First-principles data

rev-vdW-DF2 predicts that the band of the Si-Si stretch of SiH2 bonded to two Si (mixed with the Si-Si stretch of SiH3 bonded to Si; one mode per cell) at the reacting site after the step Si2H6(g) → Si2H5* + H* (at the two atoms of one dimer (bare Si and bare Si)) on otherwise hydrogen-saturated 2×1 silicon (001) surface (2.4 nm² surface cell) (remark: not checked against measurements; the product may have lower forms) has an integrated IR absorption intensity per cell, polarised along the surface normal of 0.2 km/mol.